[MACE-MPA-0 (machine-learned potential)] ScCr2Ga4 [#139]: formation energy = -0.2 eV/atom
[optB88-vdW] BaCaZnNSb [#11] (remark: doubtful: it includes the strain energy of another functional's geometry): formation energy = -0.9 eV/atom
[PBEsol] Mn3CrCo4Ge4 [#12]: formation energy = -0.2 eV/atom
[PBEsol] Sn2SO3 [R-3m]: formation energy = -1.3 eV/atom
[PET-OMat-S (machine-learned potential)] Zr2TaSe6 [#148], isolated sheet, layer count 1 (remark: doubtful: it includes the strain energy of another functional's geometry): formation energy = -1.2 eV/atom
[SevenNet-0 (machine-learned potential)] La2TaNbO8 [#5]: formation energy = -3.2 eV/atom
[r2SCAN] Ru2Pt2NiAl5 [#123]: formation energy = -0.9 eV/atom
[LDA] TaNiGe [Pnma] (remark: doubtful: it includes the strain energy of another functional's geometry): formation energy = -0.5 eV/atom
[PBEsol] Ca4Cu8SiGeAs6 [#121]: formation energy = -0.5 eV/atom
[optB86b-vdW] Y3Pt2Ni [#123] (remark: doubtful: it includes the strain energy of another functional's geometry): formation energy = -1.0 eV/atom
[HSE06] RuRh3 [I4/mmm] (remark: doubtful: it includes the strain energy of another functional's geometry): formation energy = 0.0 eV/atom
[r2SCAN] MgSc2Au4In [#166]: formation energy = -0.8 eV/atom